Computed values

BF3 adsorbed on TiN(111), with a full layer of NH in the places of the next N, coverage 1.08 per nm², intact by rev-vdW-DF2 (remark: an idealized termination) → shortest B(adsorbate)-N(surface) bond length 1.60 Å
BCl3 on NH2/H-terminated Si(100)-(2×1), one of each per dimer, with the NH2 groups all on one side of the dimer row, coverage 0.85 × 10¹⁴ cm⁻², molecular state by r2SCAN+rVV10 → shortest B(adsorbate)-N(surface) bond length 1.58 Å, shortest hydrogen bond donated by surface N-H groups, H···Cl distance 2.46 Å, largest Δd(B-Cl) on adsorption 0.116 Å